GeSiO4 (C2221); HSE06 (remark: doubtful: it includes the strain energy of another functional's geometry); E_form -2.34 eV per atom
alpha-Ti3C2Al; PBEsol; E_form -0.85 eV per atom
K2Ag2SeTe (P-6m2); HSE06; E_form -0.78 eV per atom
Cu5Ga (Cmmm, orthorhombic); r2SCAN (remark: doubtful: it includes the strain energy of another functional's geometry); E_form -0.07 eV per atom
NbPtGa (F-43m, cubic); HSE06 (remark: doubtful: it includes the strain energy of another functional's geometry); E_form -0.78 eV per atom
antiperovskite Mg3NSb; r2SCAN; E_form -0.77 eV per atom
Zr2NbMo3 (R-3m); HSE06 (remark: doubtful: it includes the strain energy of another functional's geometry); E_form -0.11 eV per atom
PbHfSe3 (P-1, triclinic); HSE06; E_form -1.04 eV per atom
NaCP (Cc, monoclinic); HSE06; E_form 0.66 eV per atom
Ag4SnBi (P4/mmm); PBEsol; E_form 0.05 eV per atom
Na3UO4 (I4/mmm, tetragonal); r2SCAN; E_form -2.64 eV per atom; vs experiment: Na3UO4 (cubic): formation enthalpy -2023.8 kJ/mol, or -2.6219 eV/atom (298 K)
Cd2Zn3S3Se2 (Imm2, orthorhombic); PBEsol; E_form -0.68 eV per atom
Hf2CAl (R3m); r²SCAN+rVV10 (remark: doubtful: it includes the strain energy of another functional's geometry); E_form -0.78 eV per atom
Ru2Ir (P-6m2, hexagonal); r2SCAN; E_form -0.03 eV per atom
Y3Zn2 (Cmmm); HSE06; E_form -0.24 eV per atom
MgZnSe2 (Pmn21); PBEsol; E_form -0.88 eV per atom
PtCu2Al4 (Cmmm); LDA; E_form -0.48 eV per atom
HfZr2Pd (P4/mmm, tetragonal); SevenNet-0 (machine-learned potential); E_form -0.34 eV per atom
Pt3Cd2Cu (P-3m1, trigonal); r²SCAN+SOC; E_form -0.15 eV per atom
CsYTe2 (P-3m1, trigonal); AM05; E_form -1.36 eV per atom
Pt4Mg3In5 (P-43m, cubic); r2SCAN; E_form -0.66 eV per atom
AlGa3N2As2 (P3m1); PET-MAD-S 1.6 (machine-learned potential); E_form -0.24 eV per atom
GaAl7As8 (P3m1); PET-OMAD-S (machine-learned potential); E_form -0.41 eV per atom
Li2SrSiO4 (I-42m, tetragonal); SCAN; E_form -2.97 eV per atom
Li2CdGeS2Se2 (C2, monoclinic); MS2 (remark: doubtful: it includes the strain energy of another functional's geometry); E_form -0.87 eV per atom
In7P4As3 (R3m, rhombohedral); optB88-vdW (remark: doubtful: it includes the strain energy of another functional's geometry); E_form -0.20 eV per atom
KGeO2H (Cmcm); SevenNet-0 (machine-learned potential); E_form -1.01 eV per atom
MgSnAs2 (Pna21, orthorhombic); HSE06; E_form -0.40 eV per atom
CaIr2SiGe (I4mm, tetragonal); LAK; E_form -0.86 eV per atom
Ba2Al3GaSe8 (Pm, monoclinic); PET-OMat-S (machine-learned potential); E_form -1.26 eV per atom
AgCa2Br5 (C2/c, monoclinic); r²SCAN+rVV10+SOC (remark: doubtful: it includes the strain energy of another functional's geometry); E_form -1.99 eV per atom
CuHg2GaS4 (I-42m); PET-OMat-S (machine-learned potential); E_form -0.34 eV per atom